First-principles data

Crystal; Symmetry; Theory; Result
intermetallic MnPdAu2; P4/mmm; r²SCAN; "plasma energy ħω_p 4.74 eV; rms electron group velocity at E_F 8.12 ×10⁵ m/s; interconnect figure of merit ρλ 19.3 ×10⁻¹⁶ Ω m²; ħω_p,min 3.30 eV; largest intraband plasma frequency 5.31 eV; product of bulk resistivity and mean free path (ρ_0λ) along the optimal axis 15.6 ×10⁻¹⁶ Ω m²"
Y3SiS2; P-3m1; r²SCAN; "N_4d(E_F) of Y in states/(eV·Y atom) 0.43; N_3p(E_F) of Si in states/(eV·Si atom) 0.19; N_3p(E_F) of S in states/(eV·S atom) 0.070"
Tl5PS4Br2; Amm2; r²SCAN+rVV10; energy separation between the two highest valence bands 0.30 eV
C2H8Cl3CuN; P-1; r²SCAN+rVV10; "d_NN(N–H) 1.03 angstrom; d_NN(H–C) 1.09 angstrom; d_NN(Cu–Cl) 2.24 angstrom"
intermetallic Ta6Nb5W; Immm; r²SCAN; density of states at the Fermi level 1.22 per eV per atom
hafnium gallium carbide (Hf2GaC); R-3m; r²SCAN; computed electronic band gap 0.0 eV
cesium potassium gold arsenide (CsK4AuAs2); P63/mmc; r²SCAN+rVV10; "average Bader volume per Cs atom 37.7 Å³; average Bader volume per K atom 25.7 Å³; average Bader volume per Au atom 34.4 Å³; average Bader volume per As atom 52.2 Å³"
Cs2MnFeC6N6; Fm-3m; r²SCAN; "fully spin-polarised energy range at the top of the valence band 0.84 eV; absolute difference between majority- and minority-spin CBM energies 0.87 eV"
intermetallic YMgSn2; P4/mmm; r²SCAN; "ratio of absorption cross-section to particle volume for a small sphere suspended in water at wavelengths of 400 to 700 nm 17 μm²/μm³; ratio of absorption cross-section to particle volume for a small sphere suspended in water at wavelengths of 700 to 1350 nm 4.2 μm²/μm³"
Cs2Hg2GeI4; I4/mmm; r²SCAN+rVV10; "V_zz at the Cs nucleus 2.97 ×10²¹ V/m²; EFG asymmetry parameter η at the Cs site 0.00; magnitude of e²qQ/h at the Cs site 0.246 MHz; highest-frequency Cs NQR line 0.053 MHz; V_zz at the Ge nucleus -4.34 ×10²¹ V/m²; EFG asymmetry parameter η at the Ge site 0.00"
intermetallic TiRhIrIn; I-4m2; r²SCAN; "N_3d(E_F) of Ti in states/(eV·Ti atom) 0.42; N_4d(E_F) of Rh in states/(eV·Rh atom) 0.25; N_5d(E_F) of Ir in states/(eV·Ir atom) 0.20; N_5s(E_F) of In in states/(eV·In atom) 0.016; N_5p(E_F) of In in states/(eV·In atom) 0.14"
strontium zirconium antimonide (SrZrSb2); R3m; r²SCAN+rVV10; "reflectance dip wavelength 620 nm; reflectivity at the dip wavelength 31 %"
La2IrGe2; C2/m; r²SCAN; formation energy -0.9 eV per atom
BiCd2HfO6; R3; r²SCAN; "magnitude of e²qQ/h at the Hf site 259 MHz; highest-frequency Hf NQR line 55.6 MHz"
tantalum iron phosphide (Ta4FeP); P4/mcc; r²SCAN; "average Bader volume per Ta atom 15.9 Å³; average Bader volume per Fe atom 14.0 Å³; average Bader volume per P atom 16.2 Å³"
intermetallic Rh4Ir5Pt; C2/m; r²SCAN; "ratio of absorption cross-section to particle volume for a small sphere suspended in water at wavelengths of 400 to 700 nm 6.8 μm²/μm³; ratio of absorption cross-section to particle volume for a small sphere suspended in water at wavelengths of 700 to 1350 nm 1.6 μm²/μm³"